## CaBiO₂I in I4mm, (100) facet, 6.0-Å-thick slab
DFT-HSE06 results
calculated band gap: 1.40 eV

## RuWO₅ in Pmma
HSE03+SOC results
calculated band gap: 0.00 eV

## Pt₂NiAg, (112̄0)-oriented slab, ≈8-Å-thick layer
DFT-HSE06 results
calculated band gap: 0.00 eV

## ordered Cd₀.₅Hg₀.₅O in R3̄m, (112̄0) facet, 7.0-Å-thick slab
DFT-HSE06 results
calculated band gap: 2.38 eV

## Co₂Si₃ in P3̄m1
DFT (LDA) results
calculated band gap: 0.00 eV

## Li₃Ba₂TaN₄ in C2/c
BEEF-vdW results
calculated band gap: 2.54 eV

## HfV₆Ge₆ in P6/mmm
HISS results
calculated band gap: 0.00 eV

## Pb₂CdSeTe₂ in P3m1, (112̄0) facet, 8.7-Å-thick slab
DFT-r2SCAN results
calculated band gap: 1.23 eV

## ScNi₂Sb in Fm3̄m
DFT-PBEsol results
calculated band gap: 0.00 eV

## CaLaPdAu in F4̄3m, (110) facet, 12.7-Å-thick slab
HSEsol+SOC results
calculated band gap: 0.00 eV

## Ta₅Rh₄Pt in P4/mmm, (110) facet, 4.0-Å-thick slab
DFT-r2SCAN results
calculated band gap: 0.00 eV

## ordered PbS₀.₂₅Te₀.₇₅ in C2/m, (100) facet, 21.8-Å-thick slab
rSCAN results
calculated band gap: 1.04 eV